DFT results

DFT-r2SCAN gives the (103) face of CaIr₂Ge₂ [I4/mmm, tetragonal] (outermost layer Ir, subsurface Ge) a tensile surface stress averaged over directions of -0.3 N/m.
r²SCAN+rVV10 predicts that the (001) face of Ba₂TiS₄ [Pnma, orthorhombic] (outermost layer Ba, subsurface 2 S) has a tensile surface stress averaged over directions of 0.1 N/m.